| compound | space group | system | theory | remark | result |
|---|---|---|---|---|---|
| ordered CuScSi0.5Ge0.5Se4 | C2, monoclinic | - | SevenNet-0+D3(BJ) (machine-learned potential) | without LO-TO splitting | highest optical phonon frequency at Γ 381 cm⁻¹ |
| Pt5Pd7 | Cm, monoclinic | - | SevenNet-0 (machine-learned potential) | - | lowest zone-centre optic mode frequency (negative when imaginary) 63.55 cm⁻¹ |
| ZnAl3AsSe4 | P1, triclinic | - | r2SCAN meta-GGA | - | volume 24 A^3/atom |
| Cs2Rb2AgAuP2 | C2, monoclinic | - | DFT (PBEsol) | - | electron effective mass m* 0.43 m0 |
| Hf2ZrTiO8 | C2/m | +1.5% biaxial strain in the (001) plane, other dimensions held | DD-r2SCANH | - | computed E_gap 4.5 eV |
| Li3BiO4 | I-43m | - | HSE06 hybrid DFT | - | compression modulus 91 GPa |
| MgTaPtAu | P4mm, tetragonal | - | r2SCAN meta-GGA | - | E_form -0.5 eV per atom |
| ordered Cs0.5Na1.5S | P-4m2, tetragonal | - | optB88-vdW | - | hole effective mass (harmonic mean over directions) 1.601 m0 |
| GeSi13 | Cm, monoclinic | - | GFN1-xTB (tight binding) | - | hole effective mass (harmonic mean over directions) 0.283 m0 |
| LaMnTiSn2 | I-4m2 | - | DFT-LDA | doubtful | c44 -48.25 GPa; maximum local spin moment 2.604 Bohr magnetons; magnetocrystalline anisotropy energy (MAE, easy axis positive) 0.075 meV per atom; magnetocrystalline anisotropy energy per unit volume (positive values favor an easy axis) 0.552 MJ/m³; orbital moment m_orb of the most strongly magnetic element 0.041 Bohr magnetons |
| La2SiO2 | I4/mmm, tetragonal | - | MACE-MPA-0 (machine-learned potential) | - | volume 21 A^3/atom |
| PtNi4In | P-6m2, hexagonal | - | DFT (PBEsol) | - | E_form 0.0 eV per atom |